In$_{4}$PtYb (space group Cmcm) by r²SCAN → elastic tensor component C$_{11}$ 112 GPa, elastic tensor component C$_{12}$ 38.6 GPa, elastic tensor component C$_{13}$ 66.8 GPa, elastic tensor component C$_{22}$ 144 GPa, elastic tensor component C$_{23}$ 50.3 GPa, elastic tensor component C$_{33}$ 85.1 GPa
BaSr2Ir (space group Cmcm) by r2SCAN+rVV10 → elastic tensor component C$_{11}$ 54.8 GPa, elastic tensor component C$_{12}$ 14.1 GPa, elastic tensor component C$_{13}$ 17.9 GPa, elastic tensor component C$_{22}$ 23.8 GPa, elastic tensor component C$_{23}$ 9.4 GPa, elastic tensor component C$_{33}$ 37.2 GPa
Li5Ca9(BO3)7F2 (space group P1) by r²SCAN → elastic tensor component C$_{11}$ 131 GPa, elastic tensor component C$_{12}$ 62.4 GPa, elastic tensor component C$_{13}$ 61.6 GPa, elastic tensor component C$_{22}$ 168 GPa, elastic tensor component C$_{23}$ 56.2 GPa, elastic tensor component C$_{33}$ 154 GPa
Y3AgO6 (space group P-1) by r²SCAN → elastic tensor component C$_{44}$ 67.1 GPa, elastic tensor component C$_{55}$ 83.3 GPa, elastic tensor component C$_{66}$ 52.1 GPa, elastic tensor component C$_{14}$ 4.0 GPa, elastic tensor component C$_{15}$ -9.9 GPa, elastic tensor component C$_{16}$ -5.4 GPa